Calculated properties

We ran r2SCAN on magnesium-doped InAs (F-43m) with a dopant concentration of 2.8×10²⁰ atoms/cm³ (1.56% of the indium replaced) (periodic array of neutral dopants, at the undoped r2SCAN+rVV10 lattice) (remark: not checked against measurements) and found that its mean normal strain (ε$_{xx}$ + ε$_{yy}$ + ε$_{zz}$)/3 on freeing the cell is -0.048 %, its Δa/a per unit doping concentration is -1.73 Å^3 and its calculated strain-induced band-gap shift (dopant lattice strain only) is 0.008 eV.
We ran optB88-vdW//rev-vdW-DF2 on the CCCC adsorbate on Ru(0001) (remark: the same calculation in rev-vdW-DF2 missed its lab check) and found that its energy of formation from CH$_4$(g) and H$_2$(g) is 6.26 eV.
We ran r2SCAN on polar orthorhombic (Pca21) Hf0.5Zr0.5O2 with La on 6.25% of the cation sites and compensating vacancies on 1.56% of the O sites ((111) film at -2% biaxial strain, one quasi-random Hf15Zr15La2O63 cell) (remark: not checked against measurements) and found that its ε$_r$^S (static, mean) is 24.0, its static dielectric constant perpendicular to the film plane at constant strain is 26.1, its orientationally averaged ε$_∞$ is 4.83, its clamped static relative permittivity along a (long axis) is 21.1, its clamped static relative permittivity along b is 24.6 and its static dielectric tensor component ε$_{33}$ at fixed strain, with 3 along the polar axis c is 26.4.
We ran scalar-relativistic r2SCAN on an isolated pair of neutral Be and P atoms (lowest electronic state found, positive if the P end is positive) and found that its dipole moment μ at an interatomic distance of 1.3 Å is -2.51 D, its dipole moment μ at an interatomic distance of 1.4 Å is -3.43 D, its dipole moment μ at an interatomic distance of 1.5 Å is -3.65 D, its dipole moment μ at an interatomic distance of 1.6 Å is -3.79 D and its dipole moment μ at an interatomic distance of 1.8 Å is -3.94 D.
When the short-circuited Al/BaTiO$_3$/Al heterostructure (tetragonal P4mm film, all layers (001)-oriented) (16 cation planes thick, ending in TiO2 below and BaO above, fcc Al strained to fit the film, abrupt single-domain model, polarized away from the top interface, planes counted from the interface that the polarization points away from) is calculated with r2SCAN+rVV10 (remark: not checked against measurements; an electrode reconstructed), the average cation charge from Bader analysis in cation layer 13 is 1.55 e, the average cation charge from Bader analysis in cation layer 14 is 2.24 e, the average cation charge from Bader analysis in cation layer 15 is 1.56 e and the average cation charge from Bader analysis in cation layer 16 is 1.95 e.
When an O atom (neighbours Ga at 1.91 Å (which has 4 O), Ga at 1.93 Å (4 O), Zn at 2.07 Å (4 O), Zn at 2.24 Å (4 O); 2.84 Å from the defect) at an O vacancy (charge +1; the missing O was bonded to 1 Ga and 3 Zn; nearest metals Zn at 1.6 Å, Zn at 1.7 Å, Zn at 2.4 Å, Ga at 3.1 Å and Ga at 3.3 Å) in amorphous Ga-Zn oxide (Ga:Zn = 1:1) is calculated with LAK on r2SCAN geometries (remark: not checked against measurements; a learned potential made the glass; this form is never the stable one in HSE06), the isotropic component of the ¹⁷O hyperfine tensor is -35.1 MHz, the smallest-magnitude ¹⁷O A-tensor principal component is -28.8 MHz, the principal value of A(¹⁷O) with the second-largest magnitude is -29.1 MHz and the principal ¹⁷O hyperfine coupling constant of largest magnitude is -47.2 MHz.
We ran r2SCAN+rVV10//rev-vdW-DF2 on the reaction cyclo[C(CH2CH3)CH2CH2CHCH]* → EtCpH* + H* on Ni/Si-terminated NiSi(111) (EtCpH: 1-ethylcyclopentadiene) (remark: the same calculation in rev-vdW-DF2 missed its lab check) and found that its barrier height from the adsorbed reactant to the transition state is 1.29 eV.
We ran LDA on monoclinic P21/c HfO$_2$ (clamped to the polar phase's (001) plane at 0% biaxial strain, in its own lowest orientation) (remark: not checked against measurements) and found that its energy above the polar Pca2_1 film is -44.7 meV per formula unit.
When a free-standing (110) slab, 1.13 nm thick, of MoSi$_2$ (I4/mmm) (5 atomic layers, with 5.6 F atoms/nm² adsorbed in an ordered layer on the top face) is calculated with r2SCAN (remark: this method missed its lab check on elements' work functions), the WF (avg. of top and bottom faces) is 4.82 eV.
When the etch step (*Ge)2(*GeH)GeH + H2O(g) → (*Ge)(*GeH)GeH(OH) + *GeH (H2O breaking the Ge-Ge back bond) on Ge(100)-(2×1):H with one H on each dimer atom (1.28 nm² cell) is calculated with r2SCAN+rVV10, the zero-point vibrational energy correction to the barrier from the adsorbed state is -0.10 eV, the zero-point vibrational energy correction to the TS energy, with separated reactants as the zero of energy is -0.05 eV, the ZPE correction to the adsorption energy before reaction is 0.05 eV and the ZPVE correction to ΔE$_{rxn}$ (product relative to separated reactants) is -0.01 eV.
We ran BEEF-vdW on rescaled rev-vdW-DF2 geometries on substitutional B on one Al site 4.7 Å below the Al-terminated θ-CuAl$_2$(001) surface (B relaxes off the site) (remark: the same calculation in rev-vdW-DF2 missed its lab check on pure metals; run without spin, though it may be magnetic) and found that its substitutional impurity formation energy (μ_B set by gaseous BH$_3$ minus 3/2 H$_2$, μ_Al by bulk solid Al) is 1.05 eV.
We ran HISS on O vacancy with added Cl near the amorphous HfO$_2$/amorphous In$_2$O$_3$ interface (2.4 Å into the amorphous In2O3 from interface 1) (remark: one site in one model; shallow levels aren't counted; includes a wider rearrangement of the stack) and found that its energetically favored charge state with the Fermi level at the top of the valence band of amorphous In$_2$O$_3$ is 3 e and its thermodynamically stable charge state for E$_F$ at the a-In$_2$O$_3$ CBM is 1 e.